Calculated properties

Task: estimate the HSE06 hybrid DFT result for the (10-10) facet of hexagonal Zr3Pt2AuAl3 (P-62m) (film thickness 11.8 Å).
Answer: WF 3.64 eV